DFT results

[r²SCAN] TaNi₂P₂(11-20) slab (P-3m1, No. 164), t_film = 14.6 Å: surface energy per unit area = 1.55 J/m2